First-principles data

- MnNaSb (100) surface in P4/nmm, 10.8 Å thin film: DFT-PBEsol (remark: not the ground state) avg. NN distance rNN 2.790 Å, slab thickness between the outermost nuclei 8.749 Å, shortest interatomic distance d_min 2.575 Å